* β-Si3N4 [P63/m, hexagonal], Ti_Si-C_Si, q = -2: r²SCAN (remark: such values missed their lab check; the ground state's spin is unsure) initial-state Si 2p binding-energy shift from the perfect crystal (one atom 2.8 Å from the defect's centre) -0.93 eV, initial-state N 1s binding-energy shift from the perfect crystal (one atom 2.8 Å from the defect's centre, the lower in value of 2 sorts there) -1.40 eV, initial-state N 1s binding-energy shift from the perfect crystal (one atom 2.8 Å from the defect's centre, the higher in value of 2 sorts there) -1.33 eV, initial-state Si 2p binding-energy shift from the perfect crystal (one atom 2.9 Å from the defect's centre) -0.75 eV, initial-state N 1s binding-energy shift from the perfect crystal (one atom 3.1 Å from the defect's centre) -0.99 eV, initial-state Si 2p binding-energy shift from the perfect crystal (one atom 3.4 Å from the defect's centre) -0.95 eV